First-principles data

With DFT-r2SCAN, we obtain for Si4Sn3Ge (P-43m) a calculated minimum direct energy gap of 0.692 eV.

In the lab, GaN (F-43m) shows a band gap of 3.27 eV (sphalerite). With WC, we obtain for zinc-blende GaN (F-43m) a calculated minimum direct energy gap of 1.696 eV.